Calculated properties

HgNiF6 in R-3, (01-12) slab, spin-unpolarized by r2SCAN+U → γ_surf 0.30 J/m²
Sc6Mg3O in R-3m, (0001) slab by r²SCAN → γ_surf 1.09 J/m²
MgZn2S3 in Cmc2_1, (010) slab by r2SCAN+rVV10 → γ_surf 0.66 J/m²
Sc5Ge2 in C2/c, (20-1) slab by r²SCAN → γ_surf 1.29 J/m²